Calculated properties

crystal, symmetry, functional, result
Ta3Mo7, C2/m, DFT (r2SCAN), absorption of a small sphere in water (400 to 700 nm) 11 μm²/μm³; absorption of a small sphere in water (700 to 1350 nm) 3.8 μm²/μm³
Ti5NbO12, C2/m, r²SCAN+U, net moment 0.06 μB per atom
NaAgMg2Br6, C2/c, r²SCAN+rVV10, field gradient Vzz (Na) -0.42 ×10²¹ V/m²; field gradient's asymmetry (Na) 0.16; quadrupole coupling size (Na) 1.07 MHz; highest NQR line (Na) 0.535 MHz; field gradient Vzz (Ag) -0.66 ×10²¹ V/m²; field gradient's asymmetry (Ag) 0.45
Rh12Ir3Pt, P4/mmm, DFT (r2SCAN), states at the Fermi level 1.15 per eV per atom